Calculated properties

gaseous ReO3Me was studied in PBE0-D3(BJ), where its Re-O distance (centre to ligand) equals 1.690 Å, its Re-C distance (centre to ligand) equals 2.067 Å, its intrinsic atomic orbital charge on the central Re equals 1.98 e and its Bader charge on the central Re equals 2.70 e.